DFT results

Q: What does HSE06 on r2SCAN geometries give for a Zn atom (bonded to 4 O; 2.81 Å from the defect) at an O vacancy holding one H (charge +1; as H on metal; the missing O was bonded to 2 In and 2 Zn; nearest metals Zn at 2.0 Å, In at 2.2 Å, Zn at 2.3 Å, In at 2.4 Å and In at 2.8 Å) in amorphous oxide of In and Zn in the atomic ratio 1:5 (remark: such values missed their lab check; a learned potential made the glass)?
A: The quadrupole coupling C_Q of ⁶⁷Zn is -20.1 MHz.

Q: What does r2SCAN meta-GGA give for a Zn atom (bonded to 4 O; 2.42 Å from the defect) at interstitial H (charge -1; as a hydroxyl; nearest metals Zn at 2.4 Å, Ga at 2.4 Å, Zn at 2.5 Å, Zn at 2.7 Å and Zn at 2.7 Å) in amorphous Ga-Zn oxide (Ga:Zn = 1:5) (remark: such values missed their lab check; a learned potential made the glass; metals trap two of the electrons, and in HSE06 such forms are almost never as stable as charge +1; includes a lasting rearrangement of the glass)?
A: The quadrupole coupling C_Q of ⁶⁷Zn is 11.7 MHz and the field-gradient asymmetry η is 0.64.

Q: What does HSE06 on r2SCAN geometries give for a Zn atom (bonded to 4 O; 3.98 Å from the defect) at an O vacancy holding one H (charge +1; as H on metal; the missing O was bonded to 2 In and 2 Zn; nearest metals Zn at 1.8 Å, In at 2.0 Å, In at 2.5 Å, Zn at 2.7 Å and In at 3.5 Å) in amorphous indium gallium zinc oxide with an atomic ratio of In:Ga:Zn = 2:1:3 (remark: such values missed their lab check; a learned potential made the glass)?
A: The quadrupole coupling C_Q of ⁶⁷Zn is 26.2 MHz.

Q: What does HSE06 on r2SCAN geometries give for a Zn atom (bonded to 4 O; 2.90 Å from the defect) at an O vacancy with one H 2.5 Å away (charge -1; as H on metal; the missing O was bonded to 1 Ga and 2 Zn; the metals nearest to the vacant site are Zn at 1.3 Å, Ga at 1.7 Å, Ga at 2.8 Å, Zn at 2.9 Å and Zn at 3.4 Å) in amorphous indium gallium zinc oxide with an atomic ratio of In:Ga:Zn = 1:3:6 (remark: such values missed their lab check; a learned potential made the glass; metals trap two of the electrons, and in HSE06 such forms are almost never as stable as charge +1)?
A: The quadrupole coupling C_Q of ⁶⁷Zn is -20.8 MHz.

Task: estimate the HSE06 on r2SCAN geometries result for a Zn atom (bonded to 4 O; 3.97 Å from the defect) at interstitial H (charge -1; as H on metal; nearest metals Zn at 1.6 Å, Zn at 1.7 Å, Zn at 2.7 Å, In at 2.9 Å and Zn at 3.2 Å) in amorphous In-Zn oxide (In:Zn = 1:3) (remark: such values missed their lab check; a learned potential made the glass; usually not the lowest form at this charge; includes a lasting rearrangement of the glass).
Answer: quadrupole coupling C_Q of ⁶⁷Zn 15.2 MHz

Task: estimate the r2SCAN with semicore states result for a Zn atom (bonded to 4 O at 1.91 to 2.08 Å) in amorphous oxide of Ga and Zn in the atomic ratio 1:2 (defect-free, quenched sample 5) (remark: such values missed their lab check; a learned potential made the glass).
Answer: quadrupole coupling C_Q of ⁶⁷Zn 21.6 MHz

Q: What does LAK on r2SCAN geometries give for a Zn atom (bonded to 4 O at 1.90 to 2.06 Å) in amorphous oxide of In and Zn in the atomic ratio 1:2 (defect-free, quenched sample 6) (remark: such values missed their lab check; a learned potential made the glass)?
A: The quadrupole coupling C_Q of ⁶⁷Zn is 28.6 MHz.